Calculated properties

Q: What does r²SCAN give for LaAg2GeSi (I4mm, No. 107)?
A: The formation energy is -0.50 eV per atom.

Q: What does r2SCAN+D3(BJ) give for HfSnSe3Te (P3m1, No. 156)?
A: The formation energy is -0.85 eV per atom.

Task: estimate the r²SCAN result for YSnN2 (R-3m, No. 166) (remark: doubtful).
Answer: formation energy -0.55 eV per atom

Task: estimate the r²SCAN result for AgCuZnSnSe4 (I-4).
Answer: formation energy -0.45 eV per atom